Calculated properties

| crystal | system | theory | remark | result |
|---|---|---|---|---|
| wurtzite Al0.67Sc0.33N with 8.33% In on the cation sublattice | stress-free, one Al28Sc16In4N48 SQS, most favourable unconstrained ferroelectric reversal path identified in a cell of 48 f.u. | LDA | not checked against measurements | polarization reversal barrier 63.5 meV per formula unit |
| m-HfO2 (-111) slab in vacuum (P21/c, 8 cation layers) | in-plane lattice constants optimized, areas taken before relaxation, unpassivated | r2SCAN+rVV10 | not checked against measurements | lower principal in-plane strain from the bulk's lattice (positive if tensile) -0.91 %; higher principal in-plane strain from the bulk's lattice (positive if tensile) -0.23 %; energy gained by relaxing the in-plane lattice 3.5 meV per cation |